Computed values

## LuNiGa [Pnma, #62]
r²SCAN results
modulus of elasticity in shear: 37 GPa
tensile modulus: 100 GPa

## Cd₃₁FeO₁₆Te₁₆ [C2, #5]
r²SCAN results
average volume per atom: 23.6 Å³ per atom

## In2TiO5 [Pnma], (101) surface
r²SCAN results
surface energy γ: 0.93 J m-2

## NaNbO3 [Pmc21]
r²SCAN results
K_0: 98 GPa
measured: NaNbO3 (Pbcm): bulk modulus = 157.5 GPa (298 K)

## KSi₃As₃ [Pbam, #55]
r²SCAN results
net magnetization: 0.00 μB/atom

## MgNi₂P (111) [Pnma, #62], nonmagnetic calculation
r²SCAN results
work function: 4.35 eV

## KEuAsSe3 [P21/c]
r²SCAN+rVV10 results
ρ: 4.99 g/cm³
energy above the convex hull of competing phases: 32 meV per atom
E_coh: 3.66 eV/atom

## BaO₂·8H₂O [C2/c, #15]
r²SCAN results
K_0: 37 GPa

## PrBeN (111) [Cmcm, #63]
r²SCAN results
work function: 2.59 eV

## B20-type rhodium germanide
r²SCAN results
ρ: 9.85 g/cm³
energy above the convex hull of competing phases: 67 meV per atom
E_coh: 5.14 eV/atom
DOS(E_F): 0.15 per eV per atom
measured: RhGe (Pnma): density = 9.7 g/cm³ (experimental, not X-ray)

## HfAs2 [Pnma], interstitial He
r²SCAN results
remark: in a cell of 24 atoms
E_bind (single He interstitial): -2.54 eV
partial atomic volume of a single added He atom: 6.3 Å^3

## Tl2BaO2 [R-3m]
r²SCAN+U+rVV10 results
E_exf: 24.4 meV/Å²
exfoliation energy per unit area without the van der Waals term: 8.94 meV/Å²

## Cu2MgGeTe4 [I-42m], (001) surface
r²SCAN results
remark: may be polar
surface energy γ: 0.77 J m-2

## Nb₃Ni [Pm3̄n, #223]
r²SCAN results
average volume per atom: 16.3 Å³ per atom

## ordered Cd₀.₂Zn₀.₈Te₀.₈Se₀.₂ [Imm2, #44], W atom occupying a Cd lattice site
the study of a defect (r²SCAN+rVV10, against HSE06's band edges) results
mid-gap defect formation energy in the most favourable chemical-potential limit: 3.76 eV
defect formation energy at mid-gap on the lowest-energy site under the most favorable growth conditions: 3.76 eV

## chalcopyrite CuBSe₂ (110)
HSE06, as a correction to r²SCAN+rVV10 results
HSE06 E_vac − E_VBM at the most stable surface: 5.37 eV
electron affinity χ calculated with HSE06: 3.01 eV

## beta-vanadium oxysulfate [Pnma, #62]
r²SCAN+U (on a learned potential's structures, which DFT didn't relax again where its forces were small, with any size correction from that potential's own relaxations) results
remark: here with no correction for the supercell's size
activation barrier for interstitial hydrogen migration in three dimensions: 0.97 eV

## Ca₃La₃(BO₃)₅ [P6₃mc, #186]
HSE results
theoretical lowest direct bandgap: 6.54 eV

## RhIn3 [P42/mnm]
r²SCAN+rVV10 results
theoretical bandgap: 0.00 eV

## CaGaO2Cl [C2/m]
r²SCAN+rVV10 results
ρ: 3.72 g/cm³
energy above the convex hull of competing phases: -5 meV per atom
E_coh: 5.04 eV/atom

## Ta₄MoC₄ (001) [I4/m, #87]
the study of adsorption in BEEF-vdW (on RPBE's structures) results
BEEF-vdW ensemble standard deviation of the CO adsorption energy: 0.31 eV

## ordered W₀.₂₅Mo₀.₇₅Se₂ [P6̄m2, #187]
G0W0 with the Wannier-Mott model (from r²SCAN) results
remark: estimated for the indirect exciton, with the direct one at 1.68 eV, and with the binding by the Wannier-Mott model
theoretical optical band gap (G0W0-BSE): 1.26 eV

## sarcopside-type nickel orthophosphate
r²SCAN+U+rVV10 results
remark: the magnetic order is undecided
net magnetization: 0.15 μB/atom

## ZnAlSbTe [Pmn2₁, #31]
r²SCAN results
net magnetization: 0.00 μB/atom

## Ga₇Re(BF₄)₈ [P1, #1]
HSEsol results
remark: the magnetic order is undecided
maximum on-site magnetic moment: 3.12 Bohr magnetons
saturation magnetization: 0.09 T

## Mn₃Al₁₀ [P6₃/mmc, #194]
r²SCAN results
minimum swap energy ΔE_swap over pairs of unlike atoms: 1.06 eV

## Ca₃PbS₄ [Pmmm, #47]
the study of doping limits (r²SCAN+rVV10, against HSE06's band edges) results
n-type Fermi-level limit below E_C: 1.02 eV
Fermi-level limit for hole doping, measured upward from the top of the valence band: -1.09 eV

## Sr₃WO₆ (tristrontium tungstate) [Cc, #9], Na atom occupying a Sr lattice site
the study of a defect (r²SCAN, against HSE06's band edges) results
impurity formation energy for a Fermi level at the center of the band gap: -0.05 eV

## LaRh₃Ge₂ [P6/mmm, #191]
r²SCAN+rVV10 results
ρ: 9.47 g/cm³
energy above the convex hull of competing phases: 22 meV per atom
E_coh: 5.86 eV/atom
DOS(E_F): 0.25 per eV per atom

## Nd₃BiO₆ [Ia3̄, #206]
r²SCAN results
K_0: 130 GPa

## CuVO₂ [R3̄m, #166]
r²SCAN results
average volume per atom: 10.9 Å³ per atom

## BaMg₂Ga₂N₄ [Cm, #8], anion: N
r²SCAN results
ΔE_rxn for hydrolytic decomposition yielding NH₃: -2.81 eV per H₂O